Computed values

Mo2Ga2C [P-3m1] / r²SCAN / average volume per atom: 14.3 Å³ per atom
Ruddlesden-Popper Sr$_3$Fe$_2$O$_7$ / r²SCAN / contribution of {001} to the surface area of the equilibrium crystal shape (ECS): 44.1 %
δ-Sb$_2$Te / r2SCAN+rVV10 / G: 23 GPa / Young's modulus of elasticity: 58 GPa
Hf$_2$OsIr [No. 225] / r2SCAN+rVV10 / density ρ: 17.97 g/cc / energy relative to competing phases: 89 meV atom⁻¹ / cohesive energy of the solid: 8.21 eV atom⁻¹ / N(E$_F$): 0.60 per eV per atom
Sr$_3$NiZn$_2$ [No. 62] / r²SCAN / formation enthalpy: -0.14 eV atom⁻¹
MgHg$_2$Se$_3$ [No. 44], neutral missing selenium atom ($\mathrm{v_{Se}}$) / r2SCAN+rVV10 / M$_{tot}$(with vacancy) − M$_{tot}$(pristine): 0.00 Bohr magnetons
Ru2VGe [Fm-3m], (110) surface / r²SCAN / electron work function: 4.51 eV
PtZn$_7$Ge$_8$As$_{12}$P$_4$ [No. 1] / HSE / calculated electronic band gap: 0.00 eV
Cu$_4$MnTe$_4$ [No. 164] / r2SCAN+rVV10 / average volume per atom: 22.1 Å³ per atom
CuC$_{32}$N$_8$F$_{16}$ [No. 2] / r²SCAN / G: 3 GPa / Young's modulus of elasticity: 8 GPa
SrGa$_2$ [No. 191], (11-22) surface / r²SCAN / electron work function: 3.41 eV
PrAl2Si2 [P-3m1], (0001) surface / r²SCAN / surface energy: 0.89 J/m^2
CuAlP2S6 [R3] / HSE / calculated electronic band gap: 3.23 eV
Rb$_2$Cd$_2$O$_3$ [No. 14] / r²SCAN / calculated electronic band gap: 1.09 eV
PmNiGa3 [I4mm] / r²SCAN / crystal elongation from the Wulff construction: 1.02 / equilibrium morphology flatness: 1 / area-weighted mean surface energy from the Wulff construction: 1.31 J/m^2 / formation energy ΔE$_f$ for a 5 nm crystallite: -0.476 eV atom⁻¹ / sphericity Ψ of the equilibrium particle shape: 0.95 / contribution of {001} to the surface area of the equilibrium crystal shape (ECS): 9.1 %
Mg3Mn4Si4 [Immm] / r²SCAN / average volume per atom: 16.2 Å³ per atom
In2Ir2O7 [Fd-3m] / r2SCAN+rVV10 / maximum magnetic moment on an individual atom: 0.47 Bohr magnetons / μ_0M_s: 0.19 T / abs((N_↑ − N_↓)/(N_↑ + N_↓)) at E$_F$: 100 % / E(lowest non-FM order) − E(FM): 22 meV per magnetic atom
Rh2O3(II)-type Ga$_2$O$_3$ / HSE / formation enthalpy: -1.87 eV atom⁻¹ [experiment: Ga2O3 (C2/m): formation enthalpy = -1089 kJ/mol, or -2.257 eV/atom (298.15 K)]
CeB4 [P4/mbm], (211) surface / GGA-PBEsol / surface energy: 2.34 J/m^2
BaTbAgTe3 [Cmcm] / r2SCANh / density ρ: 6.64 g/cc / energy relative to competing phases: -30 meV atom⁻¹
Li2Cd3O4 [C2/m] / HSE / calculated electronic band gap: 1.59 eV
BaErAgSe$_3$ [No. 63], hydrogen interstitial ($\mathrm{H_{i}}$) / r2SCAN+rVV10, against HSE06's band edges (remark: 4f levels left out) / ionisation energy of the defect's deepest level with respect to the closer band edge: 0.89 eV / donor level below the CBM: 0.89 eV / acceptor energy level E$_A$ measured from the top of the valence band: 1.14 eV
LiNbF$_6$ [No. 148] / HSE / calculated electronic band gap: 7.61 eV
Pr$_3$Ni$_6$Si$_2$ [No. 229], (1 1 0) surface / r²SCAN (remark: on the PrNiSi side of (110), N next to Pr, H to Pr and Si) / energy of dissociatively adsorbed NH$_3$ with adjacent fragments, using the r²SCAN functional: -1.87 eV
Li3Ti2V3O10 [P-1], (11-2) surface, on: cation / r2SCAN+U / adsorption energy E$_{ads}$ of CO on a surface metal or metalloid cation: -0.71 eV / adsorption energy E$_{ads}$ of H$_2$O on a surface metal or metalloid cation: -0.94 eV / ΔΔE_ads(CO − H$_2$O) at a metal/metalloid ion site: 0.23 eV
VNi7Si16 [Fm-3m] / r²SCAN / G: 60 GPa / Young's modulus of elasticity: 159 GPa
Sr$_3$Er$_2$O$_5$Br$_2$ [No. 139] / HSE (remark: 4f levels left out) / calculated electronic band gap: 4.83 eV
MoRh$_6$Sn [No. 123], (1 1 2) surface / r²SCAN / surface energy: 2.09 J/m^2
YTa(AsO$_4$)$_2$(SO$_4$) [No. 9] / r²SCAN / average volume per atom: 16.4 Å³ per atom
Cu$_2$MoBr$_6$ [No. 12], (0 0 1) surface / r2SCAN+rVV10 / surface energy: 0.13 J/m^2
Zr$_{24}$P$_8$H [No. 3] / r2SCAN+rVV10 / compression modulus: 132 GPa
Ca3SnSe4 [R-3m] / r2SCAN+rVV10 / G: 34 GPa / Young's modulus of elasticity: 85 GPa